vdW-DF2 predicts that a sheet of trigonal B2CTe [No. 156] (3 layers) (remark: doubtful) has an E_vac − E_F of 2.74 eV.